When Ti replacing Al at the Σ9 (221) symmetric tilt boundary about [1-10] in CsCl-type NiAl (solute on the Al site 2.2 Å away from the interface plane, boundary area of 0.74 nm² per solute atom) is calculated with r2SCAN meta-GGA (remark: not checked against measurements), the segregation energy from a substitutional site in bulk NiAl (negative if bound) is -0.53 eV.